adsorbate-free Cu (111) facet, surface Cu atom (bonded to 9 Cu, and to 2 C of the adsorbate; 0.2 Å above the adsorbate-free surface's top heavy atom) beside intact adsorbed (1,3-cyclohexadiene)(methylcyclopentadienyl)iridium, coverage 0.67 per nm² / r2SCAN ΔSCF on r2SCAN+rVV10 geometries (remark: its lab check passed, but had no case like this; partly dissociated, with a bond stretched by over 18%) / EB(Cu 2p3/2) (EF = 0, calibrated to one experimental line): 932.76 eV / Cu 2p3/2 core-level shift with respect to the substrate line: -0.05 eV / ΔBE_initial(Cu 2p3/2) vs. substrate peak: -0.10 eV / final-state component of the Cu 2p3/2 CLS (referenced to the substrate line): 0.05 eV